r2SCAN+rVV10 run on Si in place of Hf at the 180° domain wall on (010) in polar orthorhombic (Pca21) HfO2, with the tetragonal pattern kept and the polar layers in register, at -2% biaxial strain across the polar axis, charge 0, defect at (0, 0, 0) of the non-polar parent's cell, one defect per 52 Å² of wall, wall moving with oxygen staying in its cation tetrahedron (remark: not checked against measurements; the wall slides freely from some places; a well on the path isn't counted) finished: overall migration barrier of the domain wall past the defect in the easier direction = 0.877 eV, overall DW propagation barrier across the defect site (harder direction) = 0.878 eV